Computed values

formula	symmetry	case	method	remark	ionization potential [eV]	experiment
Ga2Al2P3As	Cm	(010) surface, 9.8 Å film	RPBE	-	5.47	-
monoclinic zirconium oxide	P2<sub>1</sub>/c	(010) face, d<sub>slab</sub> = 10.5 Å	DFT-PBE	-	3.62	-
MoWS<sub>4</sub>	-	Se<sub>S</sub> (next to 1 Mo and 2 W) in a sheet, 1/24 substitution	DFT-r2SCAN	doubtful	5.95	-
Al2SeS	P63mc	sheet, 3 layers	PBE+D3(BJ)	doubtful	5.71	-
Sn<sub>3</sub>MgO<sub>4</sub>	Amm2	nanosheet, 1 monolayer	PBE+D3(BJ)	doubtful	5.31	-
scandium(III) oxide	C2/m	(100) face, d<sub>slab</sub> = 16.9 Å	DFT-PBEsol	-	6.56	-
K2Au2GeSe4	Fddd	(010) surface, 10.5 Å film	DFT-r2SCAN	-	5.33	-
HfO2	-	(100) film, about 9 Å thick	revTPSS	-	5.02	-
BiScSeTe2	-	neutral Se-on-Te antisite (next to 2 Bi and 1 Sc) in a sheet, 20-atom cell	revTPSS	doubtful	5.46	-
zircon-type yttrium vanadate	-	(110) face, d<sub>slab</sub> = 10.1 Å	WC	-	7.34	-
BiSeI	Pnma	(010) surface, 8.4 Å film	DFT-HSE06	-	6.40	BiSeI (Pnma): ionisation energy = 6.3 eV (approximate, BiOI contamination on sample surface)
Ge<sub>2</sub>BiSbTe<sub>5</sub>	Cm	(010) face, d<sub>slab</sub> = 6.1 Å	DFT-r2SCAN	-	4.71	-